| crystal | symmetry | case | theory | remark | result |
|---|---|---|---|---|---|
| TaO2 | Pa-3 | on the lattice of RuO2 | SCAN | - | density of electronic states g(E) within roughly 0.4 eV on either side of the Fermi level 0.557 states/eV per atom |
| Ge5C7 | P3m1 | at 4 GPa | PW91 | - | density of electronic states g(E) within roughly 0.4 eV on either side of the Fermi level 0.144 states/eV per atom |
| monoclinic titanium molybdenum vanadium telluride (TiMo₂VTe₈) | Pm | (001) in-plane biaxial strain of -3.6%, no out-of-plane cell relaxation | vdW-DF-cx | - | density of electronic states g(E) within roughly 0.4 eV on either side of the Fermi level 0.479 states/eV per atom |
| orthorhombic intermetallic MnTa | Pmmn | - | PBE | not the ground state | density of electronic states g(E) within roughly 0.4 eV on either side of the Fermi level 1.250 states/eV per atom; spin polarization ratio near the Fermi energy -14.64 %; largest single-site spin moment (m_max) 2.574 μB |
| rhombohedral magnesium copper oxide (Mg₄Cu₃O₇) | R3̄m | - | PBEsol | - | density of electronic states g(E) within roughly 0.4 eV on either side of the Fermi level 0.417 states/eV per atom |
| hexagonal hafnium silicide (HfSi) | P6₃/mmc | wurtzite-type initial configuration | PBEsol | - | density of electronic states g(E) within roughly 0.4 eV on either side of the Fermi level 0.210 states/eV per atom |
| monoclinic hafnium zirconium nitride (Hf₅Zr₂N₇) | C2/m | - | PBE | - | density of electronic states g(E) within roughly 0.4 eV on either side of the Fermi level 0.307 states/eV per atom |
| orthorhombic Ta₃CN₂ | Imm2 | - | PBEsol | - | density of electronic states g(E) within roughly 0.4 eV on either side of the Fermi level 0.232 states/eV per atom |
| monoclinic Ga₄Al₄N₃As₅ | Pm | - | RPBE | - | density of electronic states g(E) within roughly 0.4 eV on either side of the Fermi level 0.077 states/eV per atom |
| orthorhombic zirconium titanium nitride (ZrTi₇N₄) | Amm2 | uniaxial strain ∥ [001]: -3% | PBE | - | density of electronic states g(E) within roughly 0.4 eV on either side of the Fermi level 0.530 states/eV per atom; strain-induced change in total energy 13.60 meV atom⁻¹; uniaxial tensile stress (negative in compression) -11.53 GPa |
| monoclinic zirconium tantalum carbide (ZrTa₅C₆) | P2/m | biaxial ε_∥ = -2%, (001) plane | PBEsol | - | density of electronic states g(E) within roughly 0.4 eV on either side of the Fermi level 0.308 states/eV per atom; strain-induced change in total energy 18.30 meV atom⁻¹; direction-averaged in-plane stress σ_ip (positive for tension) -13.58 GPa |
| In2NP | P3m1 | at 1.5 GPa | LDA | - | density of electronic states g(E) within roughly 0.4 eV on either side of the Fermi level 0.092 states/eV per atom |
| orthorhombic Ti₃CN₂ | Fmmm | - | LDA | - | density of electronic states g(E) within roughly 0.4 eV on either side of the Fermi level 0.343 states/eV per atom |
| orthorhombic iron niobium oxide (FeNbO₄) | Cmmm | treated as non-magnetic | PBEsol | doubtful | density of electronic states g(E) within roughly 0.4 eV on either side of the Fermi level 0.753 states/eV per atom; energy relative to the ferromagnetically initialized state 197.6 meV per Fe atom |
| Ga2Al4N3Sb3 | P3m1 | at 1 GPa | r²SCAN | - | density of electronic states g(E) within roughly 0.4 eV on either side of the Fermi level 0.263 states/eV per atom |
| cubic intermetallic NaSn₂ | Fd3̄m | - | PW91 | doubtful | density of electronic states g(E) within roughly 0.4 eV on either side of the Fermi level 0.566 states/eV per atom |
| TiMo3S8 | P-6m2 | -3% biaxial strain in the (0001) plane | rev-vdW-DF2 | doubtful: the average over energy may be far from the value at the Fermi level itself, and can even change the other way | density of electronic states g(E) within roughly 0.4 eV on either side of the Fermi level 0.147 states/eV per atom |
| orthorhombic molybdenum tungsten oxide (MoWO₅) | Fmm2 | - | PBEsol | - | density of electronic states g(E) within roughly 0.4 eV on either side of the Fermi level 0.406 states/eV per atom |
| tetragonal intermetallic Y₂CoGa₈ | P4/mmm | - | PBEsol | - | density of electronic states g(E) within roughly 0.4 eV on either side of the Fermi level 0.365 states/eV per atom |
| Sn8SSe4Te3 | Pm | on the lattice of Ge8SSe4Te3 | rev-vdW-DF2 | - | density of electronic states g(E) within roughly 0.4 eV on either side of the Fermi level 0.120 states/eV per atom |
| monoclinic W₂Ta₂Se₇Te | Pm | - | PBE+D3(BJ) | - | density of electronic states g(E) within roughly 0.4 eV on either side of the Fermi level 0.459 states/eV per atom |
| trigonal GeBi₂Ga₂Se₇ | P3̄m1 | - | SCAN | - | density of electronic states g(E) within roughly 0.4 eV on either side of the Fermi level 0.143 states/eV per atom |
| cubic SrVO₃ | - | moments aligned ferromagnetically | RPBE | - | density of electronic states g(E) within roughly 0.4 eV on either side of the Fermi level 0.349 states/eV per atom; spin polarization ratio near the Fermi energy 24.59 % |
| hexagonal intermetallic Zr₅CuSn₃ | P6₃/mcm | - | PBEsol | - | density of electronic states g(E) within roughly 0.4 eV on either side of the Fermi level 0.751 states/eV per atom |